First-principles data

threefold-coordinated H adjacent to Al in polar HfO2 at Δμ(O) = −3.9 eV; VASP (PBEsol, Makov-Payne); optical depth of the first electron 0.848 eV; binding energy 0.413 eV